{"formula": "gaseous InHCl2", "case": "name: dichlorohydridoindium", "xc": "ωB97X-D3(BJ)", "charge on the In atom from Hirshfeld population analysis (HPA) [e]": 0.61, "charge on the H atom from Hirshfeld population analysis (HPA) [e]": -0.09, "per-atom Cl Hirshfeld charge [e]": -0.26}
{"formula": "gaseous InMe3(py)", "case": "name: trimethyl(pyridine)indium", "xc": "ωB97X-D3(BJ)", "charge on the In atom from Hirshfeld population analysis (HPA) [e]": 0.48, "Hirshfeld group charge of each methyl ligand [e]": -0.24, "Hirshfeld charge on the pyridine ligand [e]": 0.25}
{"formula": "gaseous InH2(AsH3)", "case": "name: (arsine)dihydridoindium", "xc": "ωB97X-D3(BJ)", "charge on the In atom from Hirshfeld population analysis (HPA) [e]": 0.12, "Hirshfeld charge of each terminal hydrogen attached directly to the central indium [e]": -0.16, "Hirshfeld charge on the arsine ligand [e]": 0.20, "spin population (Hirshfeld) of the indium atom": 0.75, "Hirshfeld spin population on each terminal H atom bonded to the central In": 0.08, "Hirshfeld spin population on the arsine ligand": 0.09}
{"formula": "gaseous InMeBr2⁻", "case": "doublet, anion of: dibromo(methyl)indium", "xc": "ωB97X-D3(BJ)", "charge on the In atom from Hirshfeld population analysis (HPA) [e]": 0.17, "total Hirshfeld charge of the methyl group [e]": -0.28, "per-atom Br Hirshfeld charge [e]": -0.44, "spin population (Hirshfeld) of the indium atom": 0.67, "Hirshfeld spin population on CH₃": 0.16, "spin population (Hirshfeld) of each bromine atom": 0.08}
{"formula": "gaseous InMe2(NHMe)", "case": "name: dimethyl(methylamido)indium", "xc": "ωB97X-D3(BJ)", "charge on the In atom from Hirshfeld population analysis (HPA) [e]": 0.60, "Hirshfeld group charge of each methyl ligand [e]": -0.18, "Hirshfeld charge on the methylamido ligand [e]": -0.25}
{"formula": "gaseous InCl(NMe3)⁺", "case": "doublet, cation of: chloro(trimethylamine)indium", "xc": "ωB97X-D3(BJ)", "charge on the In atom from Hirshfeld population analysis (HPA) [e]": 0.68, "charge on the Cl atom from Hirshfeld population analysis (HPA) [e]": -0.17, "Hirshfeld charge on the trimethylamine ligand [e]": 0.49, "spin population (Hirshfeld) of the indium atom": 0.67, "spin population (Hirshfeld) of the chlorine atom": 0.16, "Hirshfeld spin population on the trimethylamine ligand": 0.17}
{"formula": "gaseous InHFCl⁺", "case": "doublet, cation of: chlorofluorohydridoindium", "xc": "ωB97X-D3(BJ)", "charge on the In atom from Hirshfeld population analysis (HPA) [e]": 0.96, "charge on the H atom from Hirshfeld population analysis (HPA) [e]": 0.01, "charge on the F atom from Hirshfeld population analysis (HPA) [e]": -0.27, "charge on the Cl atom from Hirshfeld population analysis (HPA) [e]": 0.29, "spin population (Hirshfeld) of the indium atom": 0.01, "spin population (Hirshfeld) of the hydrogen atom": 0.00}
{"formula": "gaseous In(NHMe)3⁺", "case": "doublet, cation of: tris(methylamido)indium", "xc": "ωB97X-D3(BJ)", "charge on the In atom from Hirshfeld population analysis (HPA) [e]": 0.81, "least positive Hirshfeld charge on one methylamido ligand [e]": -0.08, "most positive Hirshfeld charge on one methylamido ligand [e]": 0.36, "spin population (Hirshfeld) of the indium atom": 0.02, "lowest Hirshfeld spin population on one methylamido ligand": 0.01, "highest Hirshfeld spin population on one methylamido ligand": 0.96}
{"formula": "gaseous In(OiPr)3⁺", "case": "doublet, cation of: triisopropoxoindium", "xc": "ωB97X-D3(BJ)", "charge on the In atom from Hirshfeld population analysis (HPA) [e]": 0.79, "least positive Hirshfeld charge on one isopropoxo ligand [e]": -0.08, "most positive Hirshfeld charge on one isopropoxo ligand [e]": 0.37, "spin population (Hirshfeld) of the indium atom": 0.01, "lowest Hirshfeld spin population on one isopropoxo ligand": 0.00, "highest Hirshfeld spin population on one isopropoxo ligand": 0.98}
{"formula": "gaseous InCl2(OSiH3)⁺", "case": "doublet, cation of: dichloro(siloxo)indium", "xc": "ωB97X-D3(BJ)", "remark": "the ion is at best metastable", "charge on the In atom from Hirshfeld population analysis (HPA) [e]": 0.89, "min. signed Hirshfeld charge on one Cl atom [e]": -0.08, "most positive Cl net atomic charge by Hirshfeld partitioning [e]": 0.04, "Hirshfeld charge on the siloxo ligand [e]": 0.15, "spin population (Hirshfeld) of the indium atom": 0.02, "minimum Hirshfeld atomic spin population ρ_s(Cl)": 0.00}
{"formula": "gaseous InH2Me⁺", "case": "doublet, cation of: dihydrido(methyl)indium", "xc": "ωB97X-D3(BJ)", "charge on the In atom from Hirshfeld population analysis (HPA) [e]": 0.83, "Hirshfeld charge of each terminal hydrogen attached directly to the central indium [e]": -0.04, "total Hirshfeld charge of the methyl group [e]": 0.24, "spin population (Hirshfeld) of the indium atom": 0.18, "Hirshfeld spin population on each terminal H atom bonded to the central In": 0.03, "Hirshfeld spin population on CH₃": 0.77}
{"formula": "gaseous InMe2Et", "case": "name: ethyldimethylindium", "xc": "ωB97X-D3(BJ)", "charge on the In atom from Hirshfeld population analysis (HPA) [e]": 0.59, "Hirshfeld group charge of each methyl ligand [e]": -0.20, "Hirshfeld charge of the ethyl ligand [e]": -0.19}